N12 gives substitutional Nb on the Ti site in Cu4RhTi (F-43m, #216) (1 of 4 replaced) a near-Fermi-level density of states (DOS, window half-width ≈ 0.4 eV) of 0.591 states/eV per atom.